DFT results

amorphous In-Ga-Zn-O (In:Ga:Zn = 1:4:1), H atom (of a hydroxyl; nearest O at 0.984 and 1.92 Å; its O has Ga at 1.95 Å (which has 4 O), Zn at 2.23 Å (5 O), In at 2.42 Å (5 O)) at an O vacancy holding two H (charge +2; as one H on metal and a hydroxyl; the missing O was bonded to 1 In, 1 Ga and 1 Zn; nearest metals Ga at 2.0 Å, In at 2.2 Å, Zn at 2.2 Å, Ga at 3.2 Å and Ga at 3.8 Å)
functional: LAK on r²SCAN geometries
remark: such values missed their lab check, which had only other elements; a learned potential made the glass
quadrupole coupling C_Q of ²H: 0.235 MHz
field-gradient asymmetry η: 0.04